DFT results

compound, space group, system, theory, remark, root-mean-square displacement of the atoms from their lattice sites [Å], "largest principal strain against the perfect crystal at equal volume (in any cell, uncertain by up to 2 points) [%]"
cubic Ir, Fm-3m, "randomly distributed substitutional S on Ir sites, c = 12.0/100 per lattice site", DFT-PBEsol, many defects may have changed form on relaxing; not fully relaxed, 0.23, 0.5